First-principles data

At the PBE0-D3(BJ)/SMD//B3LYP-D4 level, aqueous Ge–H oxidation of Ge, modeled by the cluster Ge(GeH$_3$)$_3$-H, with ClO⁻ as the oxidizing agent (single-step oxidation in 1 M etchant, 3 extra water molecules treated explicitly) (remark: this method missed its lab check; B3LYP-D4 and ωB97M-V disagree, so the saddle may be misplaced; only the oxidant's O transfer was searched, and its Cl transfer may be much faster; ωB97M-V's barriers for Ge and SiGe are far above those from measured etch rates) shows a Gibbs energy barrier at 25 °C (largest rise from the reactants or any minimum reached first) of 84.4 kJ/mol and a log10 of the Eyring rate per bond in s⁻¹ (25 °C, 1 mol/L of etchant) of -2.0.